DFT results

At the ωB97M-V//ωB97X-D3(BJ) level, the unimolecular decomposition of the free LaF cation to F + La⁺ (remark: not checked against measurements; an atom's spin-orbit lowering may be too small) shows an E_diss at 0 K of 6.65 eV. At the B3LYP-D4/C-PCM level, the TS2 structure on the Si–O cleavage pathway of Si(OH)3-OSiH3 (a molecular model of SiO2) reacting with HF in water (4 further explicit waters, etchant at 1 mol/L, associative path; at this point: H transfer) shows a Si–O distance to the leaving group of 1.863 Å and a magnitude of the imaginary frequency ν‡ of 434 cm⁻¹. According to PBEsol (partly with r2SCAN force constants) + T-matrix and Boltzmann transport, P on Al's site in zinc-blende AlAs (F-43m) (charge +2, no free-carrier scattering, 1e20 defects/cm³) (remark: the same calculation in r2SCAN missed its lab check on dopants that give free carriers) has a κ_L (300 K, defect mass perturbation only) of 70.2 W/m-K. At the optB88-vdW//rev-vdW-DF2 level, the reaction CH3C(CH2)N* → CH3CCH2* + N* on N-terminated ε-TaN(10-11) (remark: not checked against measurements) shows a reaction energy relative to isolated adsorbed species, without coadsorbate interactions of -0.17 eV. At the HSE06 (relaxed in HSE06) level, a substitutional nitrogen impurity (N_O) in amorphous In-Ga-Zn-O of composition In:Ga:Zn = 10:1:1 (on the site of a host O formerly bound to In (2.11 Å), In (2.18 Å), In (2.20 Å) and In (2.44 Å)) (remark: a learned potential made the glass; not checked against measurements, and a related check on crystals missed; one site in one model) shows a ΔE for filling V_O with ½N2 (q = 0 → -1, E_F = E_CBM, negative if favorable) of 1.02 eV. According to r2SCAN, Al (Fm-3m) (strained along the (100) plane normal, no lateral cell relaxation) (remark: past the first instability in r2SCAN) has a Cauchy stress at 24% tensile strain of 14.5 GPa, a Cauchy stress at 27% tensile strain of 14.8 GPa, a Cauchy stress at 30% tensile strain of 14.9 GPa, a Cauchy stress at 33% tensile strain of 14.8 GPa and a Cauchy stress at 36% tensile strain of 14.5 GPa. At the r2SCAN+rVV10//rev-vdW-DF2 level, *CH3CH(CH)CH3 → *CH3CH(C)CH3 + *H on the Al/Ni-terminated NiAl(110) facet (remark: the same calculation in rev-vdW-DF2 missed its lab check) shows an E_a from the adsorbed reactant of 0.30 eV. According to rev-vdW-DF2//r2SCAN+rVV10, the reaction C4H7O* + H2O → butanal + OH* at a full inhibitor layer of butanal (bound by butanal → C4H7O* + ½ H2; 4.0 per nm²) on bare W(110) (1.48 nm² cell) (remark: r2SCAN+rVV10 missed its lab check on layers' densities and losses) has a reaction energy with the products still adsorbed, referenced to the separated reactants of -0.24 eV. At the transition-state theory on r2SCAN+rVV10 level, the reaction [C2H3O2]* + MoCl5 → Cl* + [C2H3O2]MoCl4 at a full inhibitor layer of acetic acid (bound by AcOH + OH* → C2H3O2* + H2O; 3.4 per nm²), less one molecule per cell, on amorphous SiO2 surface bearing 4.1 OH groups per nm² (10 Pa gas pressure, 1.45 nm² cell) (remark: not checked against measurements; an unconfirmed saddle; one patch of a glass that a learned potential made; the slab has a lower form; with estimated vibrations) shows a log10 of the attempt frequency for reaction from the adsorbed state in s⁻¹ at 400 °C of 13.2 and a base-10 logarithm of the unimolecular rate constant from the adsorbed state in s⁻¹ at 400 °C of 0.4. At the PBEsol on r2SCAN geometries level, interstitial Cu in a-Si:H with 10 at.% H (q = 0, mean over supercells) (remark: not checked against measurements; a learned potential made the glass; charge or spin leaves the guest in some cells; a saddle is unconfirmed) shows an overall barrier to travel 10 Å from the most stable position of 1.10 eV. At the LAK on r2SCAN geometries level, an O atom (bonded to 2 Ga and 1 Zn; 2.85 Å from the defect) at an O vacancy holding two H (charge 0; as two H on metals; the missing O was bonded to 2 In and 2 Zn; nearest metals In at 1.9 Å, In at 2.2 Å, Zn at 2.3 Å, Zn at 2.3 Å and Ga at 3.4 Å) in underdense amorphous InGaZnO4 of density 5.24 g/cm³ (remark: such values missed their lab check; a learned potential made the glass) shows a ¹⁷O quadrupolar coupling constant C_Q of 4.12 MHz. At the ωB97X-D3(BJ) level, the product complex of the gas-phase reaction Hf(CH3)2Cp2 + SiCl(OSiH3)3 → Hf(CH3)Cp2Cl + Si(CH3)(OSiH3)3 (singlet; second reactant: a molecular model of a chloride; surface modeled: silica) shows a Si–C distance (bond formed in the reaction) of 1.84 Å and a Mayer bond order for the silicon–carbon bond established in the course of the reaction of 1.21. At the harmonic transition-state theory on optB88-vdW//rev-vdW-DF2 level, MoCl2* → MoCl* + Cl* on Mo(110) precovered with 5.3 C/nm² (simulation cell of 1.12 nm² in the surface plane) (remark: the same calculation in rev-vdW-DF2 missed its lab check on clean surfaces' barriers; the surface itself rearranges; the layer rearranges into a higher form than its reference, and a lower one may exist; the layer has a lower arrangement that the search missed) shows a lg(k_rev/s⁻¹) at 300 °C, site-normalised, unit coverages of 2.9. According to r2SCAN+rVV10, the 8-formula-unit anatase TiO2 cell containing 2 Al_Ti and 2 Cl_O (stress-free P-1 cell, most stable atomic arrangement found) (remark: not checked against measurements) has a shortest lattice parameter of 3.705 Å, an intermediate lattice parameter of 3.707 Å, a max(a, b, c) of 11.334 Å, a V_f.u. of 38.64 Å3 and a largest atomic shift from an ideal position of 0.95 Å. According to rev-vdW-DF2, the reaction Ti(N(CH3)2)N* + H* → TiN* + HN(CH3)2* on N/Ti-terminated TiN(100) (remark: this method puts whole depositions too far uphill) has a reaction energy relative to isolated adsorbed species, without coadsorbate interactions of 0.66 eV. At the ωB97M-V//ωB97X-D3(BJ) level, dissociative attachment (e + YS → Y + S⁻, gas phase) (remark: not checked against measurements; an atom's spin-orbit lowering may be too small) shows a thermodynamic threshold energy at 0 K of 3.00 eV.